[r²SCAN+rVV10] short-circuited Ru(0001)/Pca2_1-HfO2(111)/Ru(0001) heterostructure, 6 cation planes thick, hcp Ru strained to fit the film, abrupt single-domain model, polarization counted from cubic fluorite, with 1/2 F added for each outermost cation at its top interface, polarized away from the top interface, at the interface that the polarization points toward (remark: not checked against measurements): areal density of contacts between oxygen in the film and ruthenium in the electrode = 6.7 per nm², d_min(O_film–Ru_electrode) = 2.05 angstrom, average O(film)–Ru(electrode) contact distance = 2.09 angstrom, areal density of contacts between hafnium in the film and ruthenium in the electrode = 31.2 per nm², d_min(Hf_film–Ru_electrode) = 2.98 angstrom, average Hf(film)–Ru(electrode) contact distance = 3.36 angstrom